We ran r2SCAN (VASP, relaxed) on phosphorus replacing silicon at site 1 (surrounded by 2 Ge and 2 Si) in atomic layer 2 of sample 15 of an amorphous Ti0.50(Si,Ge)0.50 contact on Si0.5Ge0.5 and found that its segregation energy with respect to a bulk site is -0.931 eV, its change in n-type Schottky barrier height is -0.401 eV and its dopant-induced volume change is 0.0874 Å3.

When In substituting for Si in plane 2 (site 4, 4 Si neighbors) at the a-Ti0.50Si0.50/Si interface, sample 8 is calculated with r2SCAN (VASP, relaxed), the segregation energy with respect to a bulk site is -0.978 eV, the change in n-type Schottky barrier height is 0.224 eV and the dopant-induced volume change is 6.08 Å3.

When tin incorporated in the film on the silicon site surrounded by 1 titanium and 3 silicon atoms (site 1) in sample 10 of silicon contacted with amorphous Ti0.50Si0.50 is calculated with PET-MAD (a learned potential, unrelaxed), the segregation energy with respect to a bulk site is -0.228 eV.

We ran PET-MAD (a learned potential) on Si migration along the O–Sn–O path (Sn substituting for Si⁴⁺) at the Si(110)/SiO2 interface under -0.1% strain (model A, around site 28, Si–O–Si angles of 143° and 150°) and found that its formation energy referenced to the atom in crystalline Si is 1.51 eV and its reaction energy of the hop is 1.95 eV.

When oxygen on a monolayer of Li on Ag on Au(111) at +2% strain is calculated with PET-MAD (a learned potential), the adsorption energy E_ads of O at 1/4 monolayer is -4.85 eV, the differential O adsorption energy from 1/4 to 1/2 ML is -3.96 eV, the differential O adsorption energy from 1/2 to 1 ML is -2.15 eV and the perpendicular O–substrate stretch at θ = 1/4 ML is 235 cm⁻¹.

We ran PET-MAD (a learned potential) on the O→Si⁴⁺→S hop of Ge around site 31 in a-SiO2 model E (S on the O site, Si-O-Si bond angles of 120° and 120°) and found that its formation energy referenced to the atom in crystalline Si is 3.06 eV and its migration barrier is 0.648 eV.

We ran r2SCAN (VASP, on a learned potential's structure, coarse mesh) on the Cu Σ5(100) twist GB containing two vacancies (one at the expanded site, one at the compressed site) and found that its grain boundary segregation energy per defect is -0.516 eV and its boundary energy γ is 1.57 J m-2.

When Ca migration in the +2 charge state along O-Si⁴⁺-O in a-SiO2 (model A, around site 111, Si-O-Si angles 150° and 136°) is calculated with HSE06 (VASP, on a learned potential's structure), the formation energy referenced to the atom in crystalline Si and the host in the same charge state is -14.2 eV and the reaction energy of the hop is 0.0607 eV.

We ran a tunnelling model on r2SCAN (VASP, relaxed, force limit: 0.01) on S for Si in plane 2 (site 4, with 1 Co and 4 Si as neighbours) at a contact of amorphous Co0.50Si0.50 on Si, sample 2 and found that its log₁₀(ρc in Ω·cm²) is -9.36.

When a (10-11) grain boundary in ruthenium modeled in a 2-fold cell with oxygen occupying interstice 2 and replacing the host atom at the compressed site is calculated with LDA (SIESTA, on a learned potential's structure, single-ζ), the grain boundary specific resistivity is 0.6759 fΩ m².

We ran r2SCAN (our DFT code, unrelaxed) on the As dopant occupying Si site 2 in plane 2 of an amorphous Ti0.50Si0.50 contact to Si (1 Ti and 4 Si nearest neighbors, sample 26) and found that its segregation energy with respect to a bulk site is -0.23 eV and its change in n-type Schottky barrier height is -0.138 eV.

We ran r²SCAN on the Mo Σ13(134) GB with the atom at its large-volume site removed and found that its grain boundary segregation energy per defect is -2.49 eV, its boundary energy γ is 2.30 J m-2, its GB excess volume is 0.269 angstrom and its grain boundary specific resistivity is 0.9346 fΩ m².

When S hopping along Si⁴⁺-CH2(for O)-Ge(for Si⁴⁺) in amorphous SiO2, model B (across 1: Si-O-Si 114°) at -2.1% strain is calculated with PET-MAD (a learned potential), the reaction energy of the hop is 0.0493 eV and the migration barrier is 3.07 eV.

We ran HSE06 on B hopping along Si²⁺-O-Si⁴⁺ at a Si(001)/SiO2 interface, model B (across 21: Si-O-Si 150°) with charge +1 and found that its formation energy referenced to the atom in crystalline Si and the host in the same charge state is 1.54 eV, its reaction energy of the hop is 0.199 eV and its migration barrier is 1.66 eV.

We ran r²SCAN on a (10-11) ruthenium grain boundary with the atom at the spacious site removed and found that its grain boundary segregation energy per defect is 0.0428 eV, its GB excess volume is 0.934 angstrom and its grain boundary specific resistivity is 0.5697 fΩ m².

We ran PET-MAD (a learned potential) on O migration along Ge-SiH2-Si⁴⁺ (Ge replacing Si⁴⁺, SiH2 replacing O) in a-SiO2 at +2.0% strain (model C, across site 48, Si-O-Si angle 166°) and found that its formation energy referenced to the atom in crystalline Si is 0.000824 eV and its reaction energy of the hop is -1.01 eV.

When the P jump along Si(0)-Si(2+)-O in SiO2/Si(110) interface model A (entry 40, Si-Si bond length 2.33 Å, Si-O-Si bond angle 145°) with an applied strain of +1.5% and a net charge of +1 is calculated with HSE06 (CP2K, on a learned potential's structure), the reaction energy of the hop is 1.10 eV and the migration barrier is 2.71 eV.

When H3Si–AsH2 bond insertion by CF(OCH3) is calculated with CCSD(T) at the basis limit, the binding energy (BE) of the intermediate complex is 9.20 kJ/mol, the activation barrier for insertion is 49.09 kJ/mol and the E(products) − E(reactants) is -127.17 kJ/mol.

When H3Si–PH2 bond insertion by SiH(SiH3) is calculated with ωB97M-V (Psi4, def2-TZVPD), the binding energy (BE) of the intermediate complex is 110.51 kJ/mol, the activation barrier for insertion is -23.30 kJ/mol and the E(products) − E(reactants) is -225.31 kJ/mol.

We ran PET-MAD (a learned potential) on Si migration along Pb–O–Si⁴⁺ at the Si(001)/SiO2 interface (Pb substituting for Si²⁺, model A, crossing 17, ∠Si–O–Si = 144°) and found that its formation energy referenced to the atom in crystalline Si is 1.06 eV and its reaction energy of the hop is 2.31 eV.

When B substituting for Si in plane 4 (site 1, 4 Si neighbors) at the a-Ti0.50Si0.50/Si interface, sample 26 is calculated with r2SCAN (VASP, relaxed), the segregation energy with respect to a bulk site is -0.759 eV, the change in n-type Schottky barrier height is 0.537 eV and the dopant-induced volume change is -11.7 Å3.

When H3Si–SiH3 bond insertion by P(NH2) is calculated with OrbMol (a learned potential, on PBE0 structures), the activation barrier for insertion is 13.31 kJ/mol, the E(products) − E(reactants) is -215.64 kJ/mol and the triplet energy of the inserting species relative to its singlet is 3.10 kJ/mol.

When a (11-24) grain boundary in Ru with S in hole 1 and S for its tight atom is calculated with PET-MAD (a learned potential), the grain boundary segregation energy per defect is -0.987 eV, the boundary energy γ is 0.717 J m-2 and the GB excess volume is 0.988 angstrom.

When Si0.5Ge0.5 contacted by amorphous Ti0.50(Si,Ge)0.50 (sample 3) with Al in place of Ge at site 4 of plane 3 (neighboring atoms: 2 Ge, 2 Si) is calculated with PET-MAD (a learned potential, unrelaxed), the segregation energy with respect to a bulk site is -0.0359 eV.